First-principles data

When the point defect Rh_Ge in lithium niobate-type zinc metagermanate (doped with 25% rhodium) is calculated with LDA, the total magnetic moment per cell is 1 μ_B and the maximum site-projected spin moment is 0.525 μ_B.
When the (010) surface plane of Zn2SrCs2S4 in C2/m, monoclinic (6.1 Å thick) is calculated with HSE06, the electron affinity is 2.34 eV.
We ran PBEsol on the (11-20) surface plane of VNb2HfN4 in P3m1, trigonal (5.9 Å thick) and found that its workfunction is 3.85 eV.
When the point defect P_O in LaOH in F-43m, cubic (1 of 8 replaced) is calculated with r²SCAN, the calculated largest energy gap near the Fermi level is 2.400 eV and the calculated HOMO-LUMO energy gap ΔEHL is 0.000 eV.
When Fe2Si in P-3m1 is calculated with PBEsol, the near-Fermi-level density of states (DOS, window half-width ≈ 0.4 eV) is 0.671 states/eV per atom, the degree of spin polarisation around EF is 22.53 % and the maximum site-projected spin moment is 2.551 μ_B.
We ran r²SCAN on the (100) surface plane of SnPb3Se4 in I4/mmm, tetragonal (15.2 Å thick) and found that its electron affinity is 3.66 eV.
We ran r²SCAN on the (11-20) surface plane of Au6MgBa2Si in R-3m, rhombohedral (10.1 Å thick) (remark: doubtful) and found that its near-Fermi-level density of states (DOS, window half-width ≈ 0.2 eV) is 0.400 states/eV per atom.
When the point defect Zn_Al in AlIr7 in Fm-3m, cubic (1 of 4 replaced) is calculated with PBEsol, the ΔE_sub is 1.52 eV.